First-principles data

the Ga2Te5(100) surface [I4/m] (7.9 Å film) was studied in PBE, where its electron affinity equals 3.96 eV.

the ScCoSi(010) surface [Pnma] (6.0 Å film) was studied in MACE-MPA-0 (machine-learned potential), where its surface energy equals 1.97 J/m².

the TaNbCN(11-20) surface [R3m] (7.8 Å film) was studied in PBE, where its density of states within about 0.2 eV of the Fermi level equals 0.406 states/eV per atom.

the Zr4CoAu(100) surface [I422] (10.0 Å film) was studied in PBE, where its mean distance to the nearest neighbour equals 2.652 Å, its distance between the film's outermost nuclei equals 8.301 Å and its shortest distance between two atoms equals 2.522 Å.